| crystal | symmetry | system | functional | ΔE_sub [eV] |
|---|---|---|---|---|
| Pt7Cu | Fm-3m | Pd substituting for Pt (next to 12 Pt), 1 in 28 | BEEF-vdW | 0.0 |